Simulation summary

CuHg2GaSe4 (I-4) | hybrid DFT (HSE06) | calculated largest Eg near the Fermi energy 0.447 eV | calculated gap between the highest occupied and lowest unoccupied levels 0.447 eV
Mn2FeSn (F-43m), (1 1 0) facet, film 6.3 angstroms in thickness | hybrid DFT (HSE06) (remark: doubtful: it includes the strain energy of another functional's geometry) | surface energy γ 0.7 J/m2